DFT results

With r2SCAN+rVV10, we obtain for rhombohedral Cl6CsNaPb2 (R3, #146) a valence-band hole effective mass within the ab plane of 0.63 m_0 and a c-axis hole mass mh,c of 0.56 m_0.

Calculations on Hf3RhCu2Al3 (P-62m) with r2SCAN yield an occupation n_5d per Hf atom of 3.0, an occupied Hf 5d band centre relative to EF of -2.07 eV, an occupation n_4d per Rh atom of 8.4, an occupied Rh 4d band centre relative to EF of -3.09 eV, an occupation n_3d per Cu atom of 9.6 and an occupied Cu 3d band centre relative to EF of -3.59 eV.

With r2SCAN shifted to the HSE06 gap, we obtain for trigonal ordered Mg0.125Cd0.875O (P3m1, #156) a static refractive index n(0) of 2.14, a clamped-ion dielectric permittivity ε(∞) of 4.59, a n at 589 nm of 2.22, a double refraction at long wavelengths of 0.022, a birefringence at 589 nm of 0.130 and a direct absorption onset at α = 1 μm⁻¹ of 1.46 eV.

With HSE06, we obtain for orthorhombic GeLi2MnO4 (Pmn21, #31) a largest magnitude of the magnetisation integrated over one Mn-centred atomic sphere of 4.09 μB.

With r2SCAN, we obtain for monoclinic GaMgZn3 (P21/m, #11) a main component Vzz of the EFG tensor at Mg of 1.09 ×10²¹ V/m², an electric field gradient asymmetry η at the magnesium nucleus of 0.15, a magnitude of the Mg quadrupole coupling constant of 5.23 MHz, a highest-frequency Mg NQR line of 1.56 MHz, a main component Vzz of the EFG tensor at Ga of 6.27 ×10²¹ V/m² and an electric field gradient asymmetry η at the gallium nucleus of 0.57.

With r2SCAN, we obtain for tetragonal Fe4GeMn2Si (P-4m2, #115) a distance between nearest iron atoms of 2.49 Å, a distance between the nearest iron and silicon atoms of 2.49 Å, a distance between the nearest manganese and iron atoms of 2.50 Å and a distance between the nearest manganese and germanium atoms of 2.55 Å.

With HSE06, we obtain for monoclinic O4PrSb (P21/c, #14) (remark: 4f levels left out) a computed electronic band gap of 4.97 eV.

Calculations on triclinic C11H11Cl2N3O3 (P-1, #2) with r2SCAN+rVV10 yield an energy separation ΔE to the next valence band of 0.04 eV.

Calculations on cubic Co2O7Pt2 (Fd-3m, #227) with r2SCAN+U yield a Re εr at 633 nm wavelength of 2.3 and an imaginary part of the dielectric constant at a wavelength of 633 nm of 2.7.

With r2SCAN+U, we obtain for monoclinic MnO3Sr (C2/m, #12) a me* at 7° from the ab-plane normal of 1.5 m_0, a conduction-band effective mass at 7° from the a axis of 6.0 m_0 and a b-axis electron effective mass of 8.0 m_0.

Calculations on monoclinic Br6CdPdRb (C2, #5) with r2SCAN+rVV10 yield a conduction-band effective mass of 15.00 m_0.

Calculations on inverse Heusler Fe2NiSi with r2SCAN (remark: metallic, and in good metals electrons carry most of the heat) yield a Wiedemann–Franz estimate of the electron thermal conductivity in PBEsol at 300 K of 67 W/m-K, a Pugh ratio (K/G) of 2.23, a compressional wave velocity of 6.74 km s⁻¹, a shear sound velocity of 3.57 km s⁻¹, a vm of 3.99 km s⁻¹, a ΘD of 532 K and a minimum lattice thermal conductivity of 1.5 W/m-K.

With r2SCAN, we obtain for Ti4FeNi (F-43m) a Bader partial charge averaged over Ti sites of 0.95 e, a Bader partial charge averaged over Fe sites of -1.73 e and a Bader partial charge averaged over Ni sites of -2.08 e.

Calculations on tetragonal Pt5RhZn4 (P4/mmm, #123) with r2SCAN yield a rhodium site moment of 1.12 μB.

With r2SCAN, we obtain for monoclinic BiGaGeO5 (C2/c, #15) a Bader partial charge averaged over Bi sites of 2.03 e, a Bader partial charge averaged over Ga sites of 2.05 e, a Bader partial charge averaged over Ge sites of 2.43 e and a Bader partial charge averaged over O sites of -1.30 e.

Calculations on monoclinic RbTe3TlZr (P21/m, #11) with r2SCAN+rVV10 yield a computed min. direct gap of 0.69 eV and a computed band-gap energy (incl. SOC) of 0.38 eV.

Calculations on C6H8N10S2Zn (P-1) with r2SCAN+rVV10 yield a computed min. direct gap of 3.65 eV.

With r2SCAN+rVV10, we obtain for Sr6Si2NCl (Fm-3m) an energy above the hull (EAH) of 153 meV per atom, a cohesive energy of 3.58 eV per atom and a mass density of 3.53 g/cm3.

With r2SCAN, we obtain for Y6PS5 (C2/m) a modulus of rigidity of 53.1 GPa, an E-modulus of 134 GPa, a Poisson ratio of 0.26, a mass density of 4.68 g/cm3, a bulk modulus −V(∂P/∂V) of 94.9 GPa and a universal elastic anisotropy index of 1.6.

With r2SCAN, we obtain for orthorhombic ordered ScGa1.5Al0.5 (Fmmm, #69) a ratio of absorption cross-section to particle volume for a small sphere suspended in water at wavelengths of 400 to 700 nm of 12 μm²/μm³ and a ratio of absorption cross-section to particle volume for a small sphere suspended in water at wavelengths of 700 to 1350 nm of 4.6 μm²/μm³.

Calculations on double perovskite LaMgNaO6Te with HSE06 yield a computed electronic band gap of 4.72 eV.

Calculations on Y2CTe (P63/mmc) with r2SCAN yield a modulus of rigidity of 61.3 GPa, an E-modulus of 150 GPa, a Poisson ratio of 0.23, a mass density of 5.87 g/cm3, a bulk modulus −V(∂P/∂V) of 91.6 GPa and a universal elastic anisotropy index of 0.05.

With r2SCAN, we obtain for triclinic Ba3Ga3N5 (P-1, #2) a m*h (4° off [111]) of 1.1 m_0, a m* of holes at 20° from the a-axis of 2.2 m_0 and a m*h (4° off [01−1]) of 4.1 m_0.

With r2SCAN, we obtain for G-phase Co16Si7Zr6 a largest sphere-integrated spin magnetic moment of 1.22 μB and an energy difference E_non-AM − EAM between the most stable non-altermagnetic and altermagnetic orders of -70 meV per magnetic atom.